DFT results

When the complex formed by Hf-site W and H in an interstitial position in m-HfO2 (q = 0, S = 1/2, approximately C1 symmetry) is calculated with PBEsol on HSE06 geometries, the total spin-up minus spin-down population of the H atoms is 0.00 electrons, the total spin-up minus spin-down population of the Hf atoms is 0.06 electrons, the total spin-up minus spin-down population of the O atoms is 0.23 electrons and the total spin-up minus spin-down population of the W atoms is 0.71 electrons.
We ran r2SCAN on HSE06 geometries on the complex formed by Hf-site Y and H in an interstitial position in HfO4Zr (Pc, monoclinic) (polar orthorhombic polymorph, (001) planes occupied alternately by hafnium and zirconium, defect with net charge -1, electron spin 1/2 and symmetry close to C1) (remark: this charge is never the stable one) and found that its total spin-up minus spin-down population of the H atoms is 0.23 electrons, its total spin-up minus spin-down population of the Hf atoms is 0.06 electrons, its total spin-up minus spin-down population of the O atoms is 0.27 electrons, its total spin-up minus spin-down population of the Y atoms is 0.02 electrons and its total spin-up minus spin-down population of the Zr atoms is 0.42 electrons.